Simulation summary

compound; space group; theory; result; expt.
rhombohedral Rh3MnMg3; R-3m; DFT-r2SCAN; "mean Bader charge (Mg) 1.55 e; mean Bader charge (Mn) 0.62 e; mean Bader charge (Rh) -1.76 e"; -
cubic AlNbTa6; Pm-3; DFT-r2SCAN; "interband ε2 (0.5 eV) 119; interband ε2 (0.75 eV) 91; interband ε2 (1 eV) 77; interband ε2 (1.25 eV) 51; interband ε2 (1.5 eV) 39; interband ε2 (2 eV) 28"; -
orthorhombic Zn6IrRh; Pmm2; DFT-r2SCAN; "reflectance (450 nm) 52 %; reflectance (550 nm) 56 %; reflectance (633 nm) 58 %; reflectance (650 nm) 58 %"; -
8H-SiC; P63mc; DFT-r2SCAN; electron effective mass 0.40 m_e; SiC (α, wurtzite, P63mc): electron mass 0.6 m_e